Calculated properties

Calculations on amorphous InGaZnO4 with one O atom replaced by F (parent site O, CN = 3: Ga (1.81 Å), Zn (2.00 Å), In (2.10 Å)) with HISS (remark: a learned potential made the glass; not checked against measurements; one site in one model; includes a lasting rearrangement of the glass) yield a (-/+) charge transition level below the CBM of -0.45 eV.